amorphous SiO₂ with a surface OH density of 4.1 nm⁻², C atom (in CF2; bonded to 2 F, and to O and Si of the surface) of reacted CF2 (inserted into a surface Si-O bond), coverage 0.69 per nm²
functional: HSE06 ΔSCF on r2SCAN+rVV10 geometries
remark: not checked against measurements; one small patch, and a learned potential made the glass; the surface is metastable, as it has a lower form; other products may be lower
C 1s XPS peak shift in binding energy, referenced to C with 2 bonded F neighbours in CF₂ vapour: -2.22 eV